Task: estimate the HISS result for S replacing a dangling-bond N atom whose three back-bonds go to Ga, near the SiO2/Al0.25Ga0.75N interface on the polar faces of Al0.25Ga0.75N (in the Al0.25Ga0.75N, 1.1 Å away from interface 2 with SiO2, nitrogen face (000-1)) (remark: one site in one model; not checked against measurements).
Answer: passivation reaction energy (negative if exothermic) exchanging atoms with orthorhombic S8 and N2 molecules (Fermi level at mid-gap of Al0.25Ga0.75N) -1.56 eV